We ran r2SCAN+U on the (10-11) face of rhombohedral MnNiLa2O6 [R-3] (a half layer of Ni termination above O) and found that its surface energy is 1.6 J/m2.
We ran r2SCAN on the (0001) face of Y2O2CN2 [P-3m1] (O termination above Y) and found that its surface energy is 1.0 J/m2.
We ran r2SCAN on the (110) surface of MgHf2In3 [Cmmm] (ending in half a plane of In over In and Hf) and found that its surface energy is 1.4 J/m2.
When the (011) surface of EuNbO3 [Imma] (ending in half a plane of Nb over O) is calculated with r2SCAN, the surface energy is 1.5 J/m2.